At the r²SCAN shifted to the HSE06 gap level, monoclinic Ca₂N₂At (C2/c, no. 15) shows a real part of the complex refractive index at 589 nm of 2.25.
According to r²SCAN shifted to the HSE06 gap, monoclinic Cs₄RuO₅ (C2, no. 5) has a refractive index at 589 nm in a direction 3° from the b axis of 1.95.
At the r²SCAN shifted to the HSE06 gap level, monoclinic FeCr₂Se₄ (C2/m, no. 12) shows a principal refractive index at 589 nm (4° from a) of 4.53.
At the r²SCAN shifted to the HSE06 gap level, monoclinic K₂Na₂IO₆ (C2/m, no. 12) shows a real part of the complex refractive index at 589 nm of 1.37.
According to r²SCAN+rVV10 shifted to the HSE06 gap, orthorhombic Zr₂ICl₅ (Amm2, no. 38) has a real part of the complex refractive index at 589 nm of 1.56.
At the r²SCAN+U+rVV10 shifted to the HSE06 gap level, Fe2OsCl8 (P-1) shows a principal refractive index at 589 nm (33° from a) of 1.96, a refractive index at 589 nm in a direction 3° from the b axis of 2.08 and a refractive index (589 nm, 44° from c) of 2.24.
According to r²SCAN shifted to the HSE06 gap, monoclinic Y₅Nb₂O₁₂ (C2/m, no. 12) has a real part of the complex refractive index at 589 nm of 1.44.
According to r²SCAN shifted to the HSE06 gap, monoclinic Rb₃Ag₂SrF₉ (C2/m, no. 12) has a real part of the complex refractive index at 589 nm of 0.78.
At the r²SCAN+U shifted to the HSE06 gap level, monoclinic YVO₃ (P2₁/c, no. 14) shows a refractive index along the b axis at 589 nm of 2.17, a refractive index (589 nm, 3° from c) of 2.18 and a refractive index at 589 nm nearly parallel to a* of 2.35.
According to r²SCAN shifted to the HSE06 gap, Na6OsO6 (R-3) has a real part of the complex refractive index at 589 nm of 1.23.
At the r²SCAN+rVV10 shifted to the HSE06 gap level, orthorhombic FrRbAs₃ (Fmmm, no. 69) shows a real part of the complex refractive index at 589 nm of 1.51.
According to r²SCAN shifted to the HSE06 gap, monoclinic Li₄MgReO₆ (C2, no. 5) has a real part of the complex refractive index at 589 nm of 1.06 and a direct-transition absorption coefficient α(589 nm) of 20 per μm.
According to r²SCAN shifted to the HSE06 gap, triclinic RbIrF₆ (P-1, no. 2) has a real part of the complex refractive index at 589 nm of 1.29 and a direct-transition absorption coefficient α(589 nm) of 9.3 per μm.
At the r²SCAN+U shifted to the HSE06 gap level, orthorhombic Sr₂VMoO₆ (Cmme, no. 67) shows a real part of the complex refractive index at 589 nm of 1.40.
At the r²SCAN shifted to the HSE06 gap level, triclinic NiSnOS (P-1, no. 2) shows a principal refractive index at 589 nm (20° from a) of 3.94, a refractive index n for 589 nm light polarised nearly perpendicular to (010) of 4.27 and a refractive index (589 nm, 19° from c) of 4.87.
According to r²SCAN+rVV10 shifted to the HSE06 gap, C24H18N6 (P-1) has a real part of the complex refractive index at 589 nm of 2.39.